First-principles data

According to DFT-r2SCAN, NbGa2Al (I4/mmm) has a volume-normalised absorption cross-section of a small spherical particle in water over 400–700 nm of 6.3 μm²/μm³ and a volume-normalised absorption cross-section of a small spherical particle in water over 700–1350 nm of 1.8 μm²/μm³.
At the DFT-r2SCAN level, CaMg4Ir (Pmma) shows a volume-normalised absorption cross-section of a small spherical particle in water over 400–700 nm of 25 μm²/μm³ and a volume-normalised absorption cross-section of a small spherical particle in water over 700–1350 nm of 4.5 μm²/μm³.